DFT results

## a-In-Zn-O (cation ratio In:Zn = 1:5), O vacancy (charge +1; the missing O was bonded to 2 In and 2 Zn; nearest metals Zn at 2.0 Å, In at 2.3 Å, Zn at 2.5 Å, In at 2.9 Å and Zn at 3.3 Å)
LAK on r2SCAN geometries results
remark: not checked against measurements; a learned potential made the glass; it may ionize in a larger cell; this form is never the stable one in HSE06
rms EPR linewidth ΔB_rms (whole pattern, In, Ga and H hyperfine structure): 209.5 mT
root-mean-square width of the entire electron spin resonance spectrum arising from indium, gallium and hydrogen hyperfine interactions (neglecting the nucleus that broadens it most): 25.6 mT
PR_spin (fraction of cell, ≈150 atoms): 0.110

## α-cristobalite SiO2(101) surface with 4.9 single silanol groups per nm², O atom (in C8H19N2OW; bonded to H and W; accepting an H bond from O, donating an H bond to O) of the adsorbed product of the step O-W(NtBu)2(NMe2)* + H2O → O-W(NtBu)2(OH)* + HNMe2 (earlier: W(NtBu)2(NMe2)2 binds at O-H and loses NMe2 as HNMe2), adsorbate coverage of 0.61 per nm²
HSE06 ΔSCF on r2SCAN+rVV10 geometries results
remark: its lab check passed, but had no case like this; the product may have lower forms
O 1s BE (vs. E_vac of the adsorbate-free surface, one-point calibration to experiment): 537.59 eV
EB(O 1s) − EB(substrate O 1s): -0.36 eV

## 3C-SiC (F-43m) with Ga on 3.12% of the C sites (1.5×10²¹ cm⁻³), periodic array of neutral dopants, at the undoped r2SCAN lattice, no spin-orbit coupling
r²SCAN results
remark: not checked against measurements
doping-induced shift of the lowest sublevel of the split Ec (minority spin, ↓): -0.117 eV
minority-spin spectral weight of the lowest CBM sublevel: 31 %
doping-induced shift of the second-lowest level of the split conduction band edge (minority spin): 0.129 eV
host CBM character of the second-lowest CBM-derived minority-spin level: 65 %

## N substituting for one Ti atom at a depth of 4.0 Å in Al-terminated Al3Ti(110), N moves off-site on relaxation
BEEF-vdW on rescaled rev-vdW-DF2 geometries results
remark: the same calculation in rev-vdW-DF2 missed its lab check on pure metals
E_subst for N replacing Ti, with μ(N) = E(NH3, gas) − (3/2)E(H2, gas) and μ(Ti) = E(solid Ti) per atom: 2.46 eV

## CO(ads) on δ-Ni2Si(100), Ni termination, axes chosen so that b < a < c, supercell area of 1.05 nm²
rev-vdW-DF2 results
remark: not checked against measurements
mean energy of adsorption per adsorbed species at 11.5 nm⁻² (more negative = stronger binding, zero = unbound): -1.14 eV

## amorphous InGaZnO4 of low density (5.53 g/cm³), O atom (bonded to 2 In, 1 Ga and 1 Zn; 3.64 Å from the defect) at interstitial H (charge -1; as a hydroxyl; nearest metals Zn at 2.4 Å, Ga at 2.4 Å, Ga at 2.5 Å, Ga at 2.6 Å and In at 2.7 Å)
HSE06 on r2SCAN geometries results
remark: such values missed their lab check; a learned potential made the glass; metals trap two of the electrons, and in HSE06 such forms are almost never as stable as charge +1; includes a lasting rearrangement of the glass
¹⁷O quadrupolar coupling constant C_Q: 2.86 MHz

## I/IrAl(110) adlayer system with atomic I on the mixed Al/Ir termination, supercell area of 1.02 nm²
r2SCAN+rVV10//rev-vdW-DF2 results
remark: not checked against measurements
average formation energy per adsorbate with respect to I2 gas, 1.0 adsorbates/nm²: -2.04 eV
average formation energy per adsorbate with respect to I2 gas, 2.0 adsorbates/nm²: -2.11 eV
average formation energy per adsorbate with respect to I2 gas, 2.9 adsorbates/nm²: -2.12 eV
average formation energy per adsorbate with respect to I2 gas, 3.9 adsorbates/nm²: -2.16 eV
average formation energy per adsorbate with respect to I2 gas, 4.9 adsorbates/nm²: -1.97 eV
average formation energy per adsorbate with respect to I2 gas, 5.9 adsorbates/nm²: -1.86 eV

## wurtzite AlN (space group P63mc), Ge on N's site, net spin 2 μB at charge +3 and 3 μB at charge +2
HSE results
remark: one charge is never the lowest (negative U)
(3+/2+) charge transition level above the VBM: 0.95 eV
(3+/2+) charge transition level below the CBM: 4.64 eV

## freestanding (111)-oriented cubic fluorite CeO2 (Fm-3m) film 8 cation layers thick, before adsorption
r2SCAN+rVV10 results
remark: not checked against measurements
specific surface energy (mean of both faces): 1.1 J/m^2
energy relative to the bulk cubic (fluorite, Fm-3m) phase: 210.0 meV per cation
magnitude of the vacuum potential step across the slab: 0.00 eV

## gas-phase dissociative ionization e⁻ + TaF5(SMe2) → TaF5⁺ + Me2S + 2 e⁻
ωB97M-V//ωB97X-D3(BJ) results
remark: not checked against measurements
thermochemical threshold Eth(0 K): 14.36 eV

## a-In-Zn-O (cation ratio In:Zn = 1:2), In atom (bonded to 5 O; 3.98 Å from the defect) at an O vacancy holding one H (charge -1; as H on metal; the missing O was bonded to 1 In and 3 Zn; nearest metals In at 1.9 Å, Zn at 1.9 Å, Zn at 2.3 Å, Zn at 2.4 Å and Zn at 3.6 Å)
LAK on r2SCAN geometries results
remark: such values missed their lab check, which had only other elements; a learned potential made the glass; it may ionize in a larger cell; metals trap two of the electrons, and in HSE06 such forms are almost never as stable as charge +1
¹¹⁵In C_Q: -179 MHz

## gas-phase dissociative electron attachment e⁻ + MeOCH2CH2OMe → CH3OCH2CH2OCH2⁻ + H, parent molecule: 1,2-dimethoxyethane
CCSD(T)//ωB97X-D3(BJ) results
remark: not checked against measurements
thermochemical threshold Eth(0 K): 3.95 eV

## β-Si3N4 (space group P6_3/m), Ti_{Si}
r2SCAN with HSE06 band edges results
remark: less sure for a partly filled d or f shell; the host's gap may be too narrow; this method missed its lab check
(0/1-) charge transition level above the VBM: 3.90 eV
(0/1-) charge transition level below the CBM: 1.86 eV

## amorphous In-Ga-Zn oxide (In:Ga:Zn = 2:1:2), In atom (neighbours O at 2.13, 2.16, 2.19, 2.25, 2.26 and 2.38 Å; nearest metal Zn at 3.10 Å; 4.49 Å from the defect) at an O vacancy (charge +1; the missing O was bonded to 2 In, 1 Ga and 1 Zn; nearest metals Ga at 1.8 Å, Zn at 1.9 Å, In at 2.7 Å, In at 2.8 Å and Zn at 3.3 Å)
LAK on r2SCAN geometries results
remark: a learned potential made the glass; this form is never the stable one in HSE06
s-orbital spin population in the atom's PAW sphere: 0.002 electrons
p-electron spin moment of the atom within its PAW sphere: 0.001 electrons
local d spin magnetization in the PAW sphere: 0.000 electrons

## interstitial H at the coincidence interface of C54 TiSi2(001) with Ta-terminated WC-type TaN(0001), one solute atom in 1.38 nm², cells matched 7:19 at the surfaces, in-plane twist 4.2°, TaN strains -1.2% and -1.8%, abc setting ordered shortest to longest
RPBE results
remark: the same calculation in r2SCAN missed its lab check; an idealized interface, with no sites tried inside the TaN; the conductor would break within itself first
change in ideal work of separation per segregant atom, Rice-Wang thermodynamic model, segregant on the TiSi2 fracture surface (negative if embrittling): -0.15 eV

## hydroxylated monoclinic HfO2(-111), with 2.3 terminal OH and 2.3 bridging OH per nm², surface O atom (bonded to 2 Hf, and to B of the adsorbate; 0.6 Å below the adsorbate-free surface's top heavy atom) beside intact adsorbed BCl3, coverage 0.76 per nm²
PBEsol ΔSCF on r2SCAN+rVV10 geometries results
remark: its lab check passed, but had no case like this; a bond of the surface opens
O 1s BE (vs. E_vac of the adsorbate-free surface, one-point calibration to experiment): 536.30 eV
EB(O 1s) − EB(substrate O 1s): 0.95 eV